Computed values

Formula & Symmetry & Functional & Result & experiment \\
\hline
Ni7Ti6 & I4/mmm & r²SCAN & heat of formation -0.4 eV atom⁻¹ & - \\
Tl2Li2GeTe4 & C222 & r²SCAN+rVV10 & bulk modulus 15 GPa & - \\
Pd2PrO4 & I4_1/a & r²SCAN & ω_p,mid/ω_p,max (principal values) 1; integrated solar absorptance A_sol of an optically flat surface 72 %; visible light transmission (VLT) at 10 nm film thickness 79 %; −ε′/ε″ (633 nm) 0.00; R(633 nm) 16 %; polarization-dependent reflectance difference (633 nm) 11 points & - \\
InScS3 & Cmc2_1 & HSE06+D3 & average volume per atom 22 Å³ per atom & - \\
Pt7YSi2 & I4/mmm & Ziman's formula (on r²SCAN's electron-phonon coupling, with PBEsol's spin-orbit correction) & r2SCAN phonon-limited temperature coefficient of resistivity α at 300 K with any correction for spin-orbit coupling 0.363 % per K & - \\
TeO3 & R-3c & r²SCAN & shear modulus G 116 GPa; Young modulus 259 GPa & - \\
ZrGd2O5 & P2_1/c & r²SCAN & bulk modulus 159 GPa & - \\
bismuth chromite(001) surface & Pnma & r²SCAN+U & E_surf 1.2 J/m2 & - \\
MoTi3C3 & Cmcm & r²SCAN & ρ(300 K) 40 μΩ-cm & - \\
InCdSr & C2/m & r²SCAN & heat of formation -0.5 eV atom⁻¹ & - \\
ZrPbO4 & I4_1/a & r²SCAN & shear modulus G 42 GPa; Young modulus 116 GPa & - \\
AlAu & Pnma & r²SCAN & density 10.77 g cm⁻³; energy relative to the most stable decomposition products 5 meV per atom; E_coh 3.91 eV atom⁻¹; density of states at the Fermi level 0.23 per eV per atom & AlAu (distorted MnP (B31) type, P21/m): density = 11 g/cm³ (X-ray density, Guinier X-ray diffraction) \\
Al2AgAsSe2(001) surface & I-4m2 & r²SCAN+rVV10 & E_surf 0.5 J/m2 & - \\
YCrB2O6 & R-3 & r²SCAN & shear modulus G 78 GPa; Young modulus 204 GPa & - \\
Sc8As4S3 & C2/m & r²SCAN & density 4.15 g cm⁻³; energy relative to the most stable decomposition products 39 meV per atom; E_coh 5.19 eV atom⁻¹; density of states at the Fermi level 0.47 per eV per atom & - \\
Zn3La4O9 & Pnma & r²SCAN0 & theoretical E_gap 4.5 eV & - \\